Within r2SCAN molecular dynamics, the Te recoil in Sb2Te3 (tetradymite, CN = 3 (Sb), 140-atom cell, T = 0 K, r2SCAN+rVV10 cell parameters, knock-on direction ≈3° off [10-10] and 64° off the line to a bonded neighbour, straight path missing the Sb atom 4.9 Å ahead by 1.8 Å) (remark: not checked against measurements) is found to have a threshold displacement energy for any permanent damage of 7.93 eV and a threshold displacement energy for Frenkel pair formation (not necessarily involving the struck atom) of 7.93 eV.

The Si recoil in Si3N4 (β-Si3N4 structure, 4-fold coordinated by N, 182-atom supercell at 0 K, PKA direction [-0.54 0.06 0.49 -1], 34° from the nearest bond direction, impact parameter 0.3 Å with the Si atom 3.0 Å ahead) was studied in r2SCAN molecular dynamics (remark: not checked against measurements), where its threshold displacement energy for any permanent damage equals 93.0 eV.

The N recoil in GaN [P63mc] (WZ, PKA coordinated by 4 Ga, 192 atoms, 0 K, [0.19 0.81 -1 0.17] recoil, 14° to a PKA→bonded neighbor vector, impact parameter b = 0.5 Å for Ga 1.9 Å downrange) was studied in r2SCAN molecular dynamics (remark: not checked against measurements; an atom ends near the limit at which its site counts as vacant), where its threshold displacement energy for Frenkel pair formation (not necessarily involving the struck atom) equals 19.7 eV.

The W recoil in WSe2 (2H stacking, CN = 6 (Se), 150-atom cell, 0 K, cell parameters from r2SCAN+rVV10, launched in the [-0.32 1 -0.68 -0.47] direction, 16° off the nearest bond, miss distance 0.7 Å from the Se atom 2.4 Å in front) was studied in r2SCAN molecular dynamics (remark: not checked against measurements; an atom ends near the limit at which its site counts as vacant; the damage lies in a narrow window, as a stronger kick left none), where its threshold displacement energy for Frenkel pair formation (not necessarily involving the struck atom) equals 37.4 eV.